Computed values

Formula, Symmetry, Case, Method, Remark, Result
beta-silicon nitride, -, "B on the Si site, net charge -1 e", GGA-PBEsol, -, dNN(B–N) 1.60 Å; B–N stretching force constant for the nearest N atom 5.2 eV/Å²; B–N distance to the 2nd nearest N atom 1.62 Å; B–N stretching force constant for the 2nd nearest N atom 4.6 eV/Å²; B–N distance (3rd to 4th nearest N atoms) 1.62 Å; B–N bond-stretching force constant k (3rd–4th closest N atoms) 4.2 eV/Å²
Al3Ni, Pnma, Al on Ni's site paired with one Ni vacancy, RPBE, the same calculation in r2SCAN missed its lab check on diffusion in compounds, effective formation energy at 300 °C and exact stoichiometry 2.36 eV
aqueous-phase scission of the gallium–antimony bond in Ga(OH)2(H2O)-SbH2 (a molecular model for GaSb) by HBr, -, "adduct-free direct pathway, 1 M etchant as a preformed complex, 3 added explicit waters", ωB97M-V/SMD//B3LYP-D4, "this method missed its lab check; a lower path may exist; the metal has fewer neighbors than in many solids, so may react far more easily than its film; the metal may hold too few waters; ωB97M-V's barriers on metals are below measured ones", largest free energy barrier at 25 °C measured from the reactants or any preceding minimum 94.6 kJ/mol; log10(k_Eyring/s⁻¹) per bond at 25 °C with 1 mol/L pre-associated etchant -3.8
Hdmap adsorbed on Al/Ni-terminated NiAl(110), -, Hdmap: 1-dimethylamino-2-propanol, detailed balance with unit sticking on r2SCAN+rVV10//rev-vdW-DF2, the same calculation in rev-vdW-DF2 missed its lab check on binding energies, log10 of the desorption rate constant in s⁻¹ at 200 °C 5.3; log10 of the desorption rate constant in s⁻¹ at 300 °C 7.4; log10 of the desorption rate constant in s⁻¹ at 400 °C 8.8